Calculated properties

## ordered Ta₀.₅Nb₀.₅Mo₄ [Cmmm], (001) plane strained biaxially by -1%
r2SCAN results
lattice constant a: 4.446 Å
lattice constant b: 15.78 Å
lattice constant c: 4.533 Å
density: 10.88 g/cm³
mean distance to the nearest neighbour: 2.705 Å
shortest distance from Nb to its first shell of neighbours: 2.756 Å

## SrAlGaB₂O₇ [R3], (0001) plane strained biaxially by -1.5%
HSE06 results
lattice constant a: 4.845 Å
lattice constant c: 24.92 Å
density: 3.126 g/cm³
mean distance to the nearest neighbour: 1.543 Å
shortest distance from B to its first shell of neighbours: 1.365 Å
longest distance from B to its first shell of neighbours: 1.366 Å

## Pd₅Sn [C2/m]
r2SCAN results
lattice constant a: 4.843 Å
lattice constant b: 8.485 Å
lattice constant c: 4.806 Å
density: 11.55 g/cm³
mean distance to the nearest neighbour: 2.787 Å
β of the conventional cell: 108.6 °

## CuInTe2 [R3m]
r2SCAN results
lattice constant a: 4.394 Å
lattice constant c: 21.73 Å
density: 5.944 g/cm³
mean distance to the nearest neighbour: 2.645 Å
lab value: CuInTe2 (I-42d): density 6.02 g/cm³ (298 K)